crystal	space group	method	result
hexagonal Nb₄SiC₂P	#187	r2SCAN	lattice parameter a 3.280 angstrom; length of lattice vector c 11.83 angstrom
cubic Mg₄Hf₄Cu₃AgIn₄	#215	r2SCAN	lattice parameter a 6.720 angstrom; theoretical density 8.584 g/cc; mean NN distance 2.888 angstrom; mean nearest-neighbour (NN) distance of hafnium for a coordination number of 14 3.103 angstrom